Within DFT-PBEsol, ordered Sn0.5Si0.125Ge0.375 (Pmm2, No. 25) is found to have a volume per atom of 28 Å^3/atom. Within r2SCAN+D3(BJ)-ATM, Zr2TiVAs2 (Immm, No. 71) is found to have a volume per atom of 17 Å^3/atom. ZrW3B4 (Pmm2, No. 25) was studied in DFT-PBEsol, where its volume per atom equals 11 Å^3/atom. Ge4SSeTe2 (R3m, No. 160) was studied in DFT-r2SCAN, where its volume per atom equals 25 Å^3/atom. ZnGeS2 (P3m1, No. 156) was studied in vdW-DF3-opt1, where its volume per atom equals 20 Å^3/atom. InGa2Al3P6 (P-4m2) was studied in PET-OMAD-S (machine-learned potential), where its volume per atom equals 21 Å^3/atom. GeSi2 (I41/amd, No. 141) ((001) in-plane biaxial strain of +0.8%) was studied in GFN1-xTB (tight binding), where its volume per atom equals 23 Å^3/atom. LiInP (P-3m1, No. 164) was studied in PET-OMat-S (machine-learned potential), where its volume per atom equals 21 Å^3/atom.